Calculated properties

[DFT (LDA)] monoclinic NiCuAg2 (C2/m) (remark: doubtful: it includes the strain energy of another functional's geometry): energy of mixing from NiCu3 and NiAg3 in the R-3m structure = 93.55 meV/atom